DFT results

aluminum nitride, C_{N}-Si_{Al} associate, charge 0, Cs symmetry, local vibrational mode: the only one, shared by the defect's Si and C | r2SCAN meta-GGA | harmonic vibrational frequency shift on substituting ¹³C for the defect's ¹²C: -25.4 cm⁻¹ | ²⁸Si→³⁰Si isotope shift of the harmonic frequency for the defect's Si atom: -5.0 cm⁻¹